Simulation summary

[r2SCAN] ordered Cd₀.₂Mg₀.₄Zn₀.₄Se₀.₂Te₀.₈ (space group No. 8): formation energy from the elements = -0.8 eV/atom
[LAK] AgSbS₂ (silver antimony disulfide) (space group No. 62) (remark: doubtful: it includes the strain energy of another functional's geometry): formation energy from the elements = -0.3 eV/atom; vs measured: AgSbS2 (phase not stated): formation enthalpy = -103 kJ/mol (298 K, EMF)